Calculated properties

Task: estimate the DFT-PBEsol result for ScNbRu$_2$ [Fm$\bar{3}$m, cubic].
Answer: λ⟨ω²⟩ 38 meV² and logarithmically averaged phonon energy ħω_log 21.8 meV